DFT results

At the r2SCAN molecular dynamics level, a recoil event initiated on the tellurium sublattice of Sb₂Te₃ (tetradymite structure, PKA bonded to 3 Sb, 140-atom supercell at 0 K, r2SCAN+rVV10 lattice, recoil along [0.09 0.91 -1 0.08], 16° from the nearest bond direction, impact parameter 0.8 Å with the Sb atom 2.9 Å ahead, single trajectory at 17.2 eV recoil energy) (remark: an atom ends near the limit at which its site counts as vacant) shows a final N_vac(Sb) of 1 and a final N_vac(Te) of 0.00.